Calculated properties

Task: estimate the DFT (r2SCAN) result for Al15AuCu4La5 (I4mm, tetragonal).
Answer: unscreened plasma energy of free electrons 4.08 eV, least unscreened plasma energy over polarisations 3.44 eV, lowest plasmon 13.38 eV, plasmonic quality −ε1/ε2 at 633 nm 0.10, sunlight absorbed by an opaque piece 40 % and daylight through a 10 nm film 19 %